First-principles data

At the BEEF-vdW level, Na2AgAsO4 [I-4] (remark: doubtful: the result may have an error that comes from the set-up or the analysis) shows a frequency of the lowest Γ-point optical mode (negative values denote imaginary frequencies) of -129.7 cm-1.

At the PBEsol level, SnCdK2S4 [C2, #5] shows a heat of formation of -0.87 eV per atom.